Simulation summary

When CoZrP (space group #62) is calculated with HSE06 + spin-orbit coupling, the intrinsic c-axis thermopower at 300 K is -62 μV/K, the intrinsic c-axis thermopower at 600 K is -64 μV/K and the intrinsic c-axis thermopower at 900 K is -58 μV/K.

When InLuBa2Se5 (space group #36) (at 300 kelvin) is calculated with r²SCAN+rVV10, the median MFP of heat-carrying phonons is 23 nm, the median group velocity of heat-carrying phonons is 1.6 km/s and the median lifetime of the phonons responsible for heat conduction is 14 ps.

We ran r²SCAN + spin-orbit coupling on conduction electrons in ScB3O6 (space group #5) and found that its thermopower S with 1e+18 carriers/cm³ at 900 K is -765 μV/K, its thermopower S with 1e+19 carriers/cm³ at 900 K is -566 μV/K, its thermopower S with 1e+20 carriers/cm³ at 900 K is -368 μV/K and its thermopower S with 1e+21 carriers/cm³ at 900 K is -175 μV/K.

We ran r²SCAN and PBEsol+U on Cr4GaAuS8 (space group #216) and found that its single-crystal elastic constant C11 is 141 GPa, its single-crystal elastic constant C12 is 73.8 GPa and its single-crystal elastic constant C44 is 44.9 GPa.

When hole transport in HgGeS (space group #156) is calculated with HSE06 + spin-orbit coupling, the thermopower S with 1e+18 carriers/cm³ at 300 K is 619 μV/K, the thermopower S with 1e+19 carriers/cm³ at 300 K is 421 μV/K, the thermopower S with 1e+20 carriers/cm³ at 300 K is 226 μV/K and the thermopower S with 1e+21 carriers/cm³ at 300 K is 67 μV/K.

When MnNiCa2O6 (space group #149) (at 300 kelvin) is calculated with r²SCAN+U, the median heat-carrier speed in the most thermally conductive direction is 5.9 km/s and the median heat-carrier lifetime in the most thermally conductive direction is 7.9 ps.

We ran r²SCAN+rVV10 on S4I2O15 (space group #1) and found that its specific isochoric heat capacity c_v at T = 298 K is 0.551 J/g·K.

We ran r²SCAN + spin-orbit coupling on conduction electrons in Ag2BaGeSeS3 (space group #8) (remark: The undoped crystal's own electrons and holes change the coefficient by 10 μV/K or more up to 10¹⁸ per cm³ at 900 K, and the second set's often at heavier doping and lower temperature too. Those values hang on the gap, and on giving electrons and holes the same relaxation time. r2SCAN usually makes a gap too narrow. HSE06 gives these bands a gap of 1.44 eV) and found that its thermopower S with 1e+18 carriers/cm³ at 900 K is -444 μV/K, its thermopower S with 1e+19 carriers/cm³ at 900 K is -262 μV/K and its thermopower S with 1e+20 carriers/cm³ at 900 K is -113 μV/K.

When V2CaO5 (space group #59) is calculated with r²SCAN+U, the vibrational free energy at 50 K is 73 meV per atom, the vibrational free energy at 100 K is 72 meV per atom, the vibrational free energy at 200 K is 65 meV per atom, the vibrational free energy at 298 K is 50 meV per atom, the vibrational free energy at 600 K is -29 meV per atom and the vibrational free energy at 1000 K is -189 meV per atom.

When ScPSe2S2 (space group P-1) (at 600 K) is calculated with r²SCAN+rVV10, the phononic part of the thermal conductivity is 1.1 W/m-K, the lattice thermal conductivity κ_pure of isotopically pure material is 1.1 W/m-K, the phonon thermal conductivity κ_ph in grains of size 100 nm is 0.92 W/m-K, the phonon thermal diffusivity is 0.67 mm²/s, the constant-volume volumetric heat capacity ρc_v is 1.67 MJ/(m³ K) and the heat-capacity-weighted anharmonic phonon linewidth as a percentage of frequency is 5.0.

We ran r2SCAN on AlBiTeO6 (space group #149) (at 300 kelvin) and found that its force from third-order IFCs as % of that from second-order IFCs at classical thermal displacements is 13, its % of heat-carrying phonon scattering from 4ph processes is 7 and its wave-like tunneling share of κ_L in percent is 3.

When MgGaAlSe4 (space group I-4) is calculated with r²SCAN and r²SCAN+rVV10 (remark: signs depend on the cell's orientation), the r63^ion is 0.05 pm/V, the r41^ion is 0.01 pm/V, the r13^ion is -0.03 pm/V and the r51^ion is -0.16 pm/V.